Crystal	Case	Theory	Remark	Infrared intensity (per cell, summed over both in-plane directions) [km/mol]
Si(100)-(2×1), with one H on each dimer atom	band of the antisymmetric Si-Cl stretch of Cl bonded to Si (2 modes per cell) at the reacting site after the step Si-H* + SiCl4 → Si-SiCl3* + HCl, 1.2 nm² cell	DFT-PBEsol	not checked against measurements; the product may have lower forms; rough, from few k-points	360